Formula & Space group & System & Functional & Remark & Effective phonon frequency ħΩ for charge state +1 in the +1/0 configuration coordinate diagram [meV] & E(q = 0, Req of q = +1) − E(q = 0, Req of q = 0) [eV] & Huang–Rhys factor in charge state 0, starting from the geometry of charge state +1 & Effective phonon frequency ħΩ for charge state 0 in the +1/0 configuration coordinate diagram [meV] & Emission bandwidth at 0 K for electron capture by a center of charge +1 [eV] \\
\hline
HfZrO4 & Pc & Ti on Hf's site, net spin 1 μB at charge +1 and 0 μB at charge 0 & HSE06 & the same atoms are lower as another defect; such values missed their lab check & 30 & 1.51 & 39 & 34 & 0.62 \\